DFT results

Formula; Symmetry; Case; Method; Remark; Result
Mo2WVSe5Te3; Pm; P = 3 GPa; rev-vdW-DF2; doubtful: the average over energy may be far from the value at the Fermi level itself, and can even change the other way; density of states within about 0.4 eV of the Fermi energy 0.416 states/eV per atom
Pt3Ni3GeSi5; P4mm; -; GGA-PBEsol; -; "density of states within about 0.4 eV of the Fermi energy 0.286 states/eV per atom; isotropic shear modulus μ (Hill approximation) 63.71 GPa; E_VRH 171.6 GPa; elastic constant C11 207.8 GPa; elastic constant C12 174.6 GPa; elastic constant C13 140.4 GPa"
Ta8Ru3Zn; P4/mmm; in the Zr8Ru3Zn lattice; BEEF-vdW; -; density of states within about 0.4 eV of the Fermi energy 1.029 states/eV per atom
TaSn2PtTe8; P3m1; -; r²SCAN+rVV10; -; density of states within about 0.4 eV of the Fermi energy 0.493 states/eV per atom
Pt4NiAg; P4/mmm; ferromagnetic order; AM05; -; "density of states within about 0.4 eV of the Fermi energy 1.265 states/eV per atom; spin polarization near E_F -17.62 %; highest spin moment of any atom 0.747 μB"
K2ZrPoO6; P4/mmm; P4/mmm-ordered, unlike-pair fraction 67%; r²SCAN; -; "density of states within about 0.4 eV of the Fermi energy 0.300 states/eV per atom; energy difference ΔE with respect to the Fm-3m ordered configuration 40.80 meV per atom"
Ta2Sn2S6TeSe; Cm; -; r²SCAN; -; density of states within about 0.4 eV of the Fermi energy 0.283 states/eV per atom
Ba4TeSI2; P-1; -; vdW-DF3-opt2; -; density of states within about 0.4 eV of the Fermi energy 0.471 states/eV per atom